Calculated properties

We ran PBE+D3(BJ) on an isolated sheet of hexagonal GaS (3 layers thick) and found that its average nearest-neighbor distance is 2.341 Å, its thickness d from the bottommost to the topmost atom is 20.06 Å and its average interlayer spacing is 7.710 Å.